Simulation summary

formula, symmetry, method, calculated band gap E_g [eV]
Cu2SeO5, C2/m, DFT-LDA, 0.00